DFT results

The recoil ejection of H3O from the surface of α-quartz SiO2(0001) with 9.7 geminal silanols per nm², then modified (added HCl: 4.2 per nm²) (kick along the outward normal to the group H3O as a whole, which has no covalent bonds to the surface and whose O is outermost, 1.44 nm² cell at 0 K, one trajectory after a recoil of 7.099 eV) was studied in r²SCAN molecular dynamics, where its magnetic moment within the H3O's atomic spheres (at 6.37 fs) equals 0.00 μB, its magnetic moment within the H3O's atomic spheres (at 12.84 fs) equals 0.00 μB, its magnetic moment within the H3O's atomic spheres (at 19.56 fs) equals 0.00 μB, its magnetic moment within the H3O's atomic spheres (at 25.76 fs) equals 0.00 μB, its magnetic moment within the H3O's atomic spheres (at 33.71 fs) equals 0.00 μB and its magnetic moment within the H3O's atomic spheres (at 40.41 fs) equals 0.00 μB.